DFT results

| compound | symmetry | system | method | remark | result | measured |
|---|---|---|---|---|---|---|
| HfZrTa$_{2}$Te$_{8}$ | P2/m | Nb atom occupying a Ta lattice site (Nb$_\text{Ta}$) (site 2 of 2), 1 out of 4 | DFT (PBE) | doubtful: it includes the strain energy of another functional's geometry | substitution energy -0.36 eV | - |
| SrZrO3 | Pnma | (001) surface, 8.6 Å film | DFT (r2SCAN) | - | surface energy 1.33 J/m2 | - |
| Mo$_{2}$AlC MAX phase | - | neutral interstitial N atom (N$_\text{i}$), supercell size: 32 atoms, reference: pure elements | revTPSS | doubtful: it includes the strain energy of another functional's geometry | formation energy -0.92 eV | - |
| Bi$_{2}$Sb$_{4}$Te$_{9}$ | C2/m | sheet, 1 ML | PBE+D3(BJ) | - | formation energy -0.07 eV/atom | - |
| theta-TaN(11-20) slab | P-6m2 | film thickness 5.9 Å | WC | - | density of states within about 0.2 eV of the Fermi level 0.572 states/eV per atom | - |
| InAl5P6 | P3m1 | neutral Al vacancy (site 1 of 5), 48-atom cell, from the pure elements | DFT (r2SCAN) | - | formation energy 4.99 eV | - |
| α-Bi$_{2}$Se$_{3}$ | - | sheet, 1 ML | HSE06@PBE | - | ionization energy 6.26 eV | - |
| t-HfO$_{2}$(100) slab | - | film thickness 3.6 Å | revPBE | - | electron affinity 2.14 eV | HfO2 (phase not stated): electron affinity 2.7 eV |